Calculated properties

ordered Si2.5Ge0.5N4 (Cc, #9), under +6.75% shear between [001] and [010]
functional: GGA-PBEsol
elastic strain energy: 17.88 meV atom⁻¹
tangential stress: 7.749 GPa